compound & system & theory & dipole moment with the atoms 1.4 Å apart [D] & dipole moment with the atoms 1.5 Å apart [D] & dipole moment with the atoms 1.6 Å apart [D] & dipole moment with the atoms 1.8 Å apart [D] & dipole moment with the atoms 2 Å apart [D] & dipole moment with the atoms 2.2 Å apart [D] \\
\hline
an isolated pair of neutral Zn and Tl atoms & lowest electronic state found, positive if the Tl end is positive & scalar-relativistic r2SCAN & 0.04 & 0.48 & 0.40 & 0.27 & 0.19 & 0.16 \\